First-principles data

| formula | symmetry | theory | result |
|---|---|---|---|
| Zn₃Sr₂As₂O₂ | I4/mmm, tetragonal | HSE06 | electronic permittivity 7.66; refractive index 2.77; birefringence 0.239; reflectance below the gap 0.220; electronic polarisability 26.0 Å³ per formula unit |
| disodium manganese diphosphate (Na₂MnP₂O₇) | P1̄, triclinic | r²SCAN+U and HSE06 | electronic permittivity 2.52; ionic permittivity 6.43; refractive index 1.59; birefringence 0.012; reflectance below the gap 0.052; electronic polarisability 11.6 Å³ per formula unit |
| BiGdO₄ | P2₁/c, monoclinic | HSE06 | electronic permittivity 4.96; refractive index 2.23; birefringence 0.104; reflectance below the gap 0.145; electronic polarisability 11.2 Å³ per formula unit |
| MnRb₃H₅ | I4/mcm, tetragonal | HSE06 | electronic permittivity 2.85; refractive index 1.69; birefringence 0.016; reflectance below the gap 0.066; electronic polarisability 17.2 Å³ per formula unit |
| Sr2NiRhO6 | I4/m | r²SCAN+U and PBEsol+U | electronic permittivity 14.5; ionic permittivity 12.4; refractive index 3.81; birefringence 0.019; reflectance below the gap 0.341; electronic polarisability 23.4 Å³ per formula unit |
| V₂NaKO₆ | C2/c, monoclinic | HSE06 | electronic permittivity 2.97; refractive index 1.72; birefringence 0.139; reflectance below the gap 0.070; electronic polarisability 14.0 Å³ per formula unit |
| PdRb₂CsF₅ | P4/mbm, tetragonal | HSE06 | electronic permittivity 2.28; refractive index 1.51; birefringence 0.019; reflectance below the gap 0.041; electronic polarisability 13.1 Å³ per formula unit |
| Na4B2O5 | C2/c | HSE06 | electronic permittivity 2.30; refractive index 1.52; birefringence 0.053; reflectance below the gap 0.042; electronic polarisability 8.88 Å³ per formula unit |